orthorhombic SrCaPb [Pnma], shear strain of +1.2% between the [010] and [001] directions by r2SCAN meta-GGA -> total energy per atom referenced to zero strain 0.385 meV/atom, σ<sub>shear</sub> 0.288 GPa
monoclinic Ru<sub>2</sub>As<sub>3</sub>P [Pm], (001) plane strained biaxially by +1.2% by DFT (PBEsol) -> total energy per atom referenced to zero strain 5.223 meV/atom, mean in-plane stress (negative in compression) 4.519 GPa